Simulation summary

| formula | space group | method | formation energy [eV per atom] |
|---|---|---|---|
| MnRh7 | Fm-3m | DFT-r2SCAN | -0.13 |
| monoclinic AcGaTiO5 | #15 | DFT-r2SCAN | -3.12 |
| tetragonal Co2AgZn9 | #123 | DFT-r2SCAN | -0.01 |
| RaH2 | P63/mmc | DFT-r2SCAN | -0.52 |
| tetragonal Zr2AgSn | #123 | DFT-r2SCAN | -0.32 |
| monoclinic InTiVI6 | #5 | r2SCAN+U+rVV10 | -0.74 |
| orthorhombic YSbTe | #62 | r2SCAN+rVV10 | -1.28 |
| trigonal LiBiMnBr6 | #163 | r2SCAN+U+rVV10 | -1.15 |
| monoclinic Rb6AgI5 | #12 | r2SCAN+rVV10 | -1.37 |
| tetragonal Ti8Co3Ag | #123 | DFT-r2SCAN | -0.21 |
| BaSr4Fe5O15 | P4/mmm | r2SCAN+U | -2.22 |
| rhombohedral Ag2PbCdCl6 | #148 | r2SCAN+rVV10 | -1.09 |
| In3Ga | Cmcm | DFT-r2SCAN | 0.05 |
| ZrTaW | Imma | DFT-r2SCAN | -0.06 |
| orthorhombic Sc4Co3Pt | #47 | DFT-r2SCAN | -0.58 |
| tetragonal BaMg2GeSi | #107 | DFT-r2SCAN | -0.48 |
| La3Ni2Al7 | R-3m | DFT-r2SCAN | -0.57 |
| trigonal Zr8Al2C3N3 | #164 | DFT-r2SCAN | -1.23 |
| tetragonal Cs2BiGaBr6 | #87 | r2SCAN+rVV10 | -1.31 |
| monoclinic Ho2CrO6 | #15 | DFT-r2SCAN | -3.04 |
| triclinic C8H12IN3 | #2 | r2SCAN+rVV10 | -0.08 |
| orthorhombic Ca6MgPd2 | #71 | DFT-r2SCAN | -0.38 |
| tetragonal Y4Rh | #87 | DFT-r2SCAN | -0.35 |
| triclinic C36H30O6 | #2 | r2SCAN+rVV10 | -0.11 |